Simulation summary

PbSc4Hf2O12 (space group P-1, triclinic), neutral oxygen vacancy (V_O), at the O-rich extreme by DFT (r2SCAN) -> E_form 2.69 eV
Ca6Cd2As2S5 (space group Cmmm, orthorhombic), neutral sulfur vacancy (V_S), at the S-rich extreme by DFT (r2SCAN) -> E_form 5.13 eV
SnGe2Si (space group I-42d), neutral Si vacancy, Si-rich by DFT (r2SCAN) -> E_form 2.74 eV
cubic pyrochlore Y2Ge2O7, neutral oxygen vacancy (V_O), at the O-rich extreme by DFT (r2SCAN) -> E_form 5.45 eV
AgHgRu2O7 (space group Imma, orthorhombic), neutral oxygen vacancy (V_O), at the O-rich extreme by DFT (r2SCAN) -> E_form 0.94 eV
MgO2 (space group Pa-3), neutral Mg vacancy, Mg-rich by DFT (r2SCAN) -> E_form 8.81 eV
Y3InSe5 (space group P2/m), neutral Se vacancy, Se-rich by r2SCAN+rVV10 -> E_form 2.72 eV
Ga2CrS4 (space group I-4), neutral Ga vacancy, Ga-rich by DFT (r2SCAN) -> E_form 3.20 eV
KSrCaYTe4 (space group R3m, rhombohedral), neutral tellurium vacancy (V_Te), at the Te-rich extreme by r2SCAN+rVV10 -> E_form 1.39 eV
Sr7MgBi4I4 (space group Pc), neutral I vacancy, I-rich by r2SCAN+rVV10 -> E_form 3.78 eV
BaIrO4 (space group P-1, triclinic), neutral oxygen vacancy (V_O), at the O-rich extreme by DFT (r2SCAN) -> E_form 1.55 eV
Ba4Ta2S9 (space group C2/c, monoclinic), neutral tantalum vacancy (V_Ta), at the Ta-rich extreme by DFT (r2SCAN) -> E_form 6.11 eV
TiMo2Ga2B4 (space group Immm), neutral Ga vacancy, Ga-rich by DFT (r2SCAN) -> E_form 0.81 eV
NaSn2I3Br2 (space group Cmcm), neutral Sn vacancy, Sn-rich by DFT (r2SCAN) -> E_form 1.71 eV
TaNi13Pd2Al4 (space group P42/m, tetragonal), neutral aluminum vacancy (V_Al), at the Al-rich extreme by DFT (r2SCAN) -> E_form 3.51 eV
NiRh4Ga3 (space group Pmmm, orthorhombic), neutral gallium vacancy (V_Ga), at the Ga-rich extreme by DFT (r2SCAN) -> E_form 1.90 eV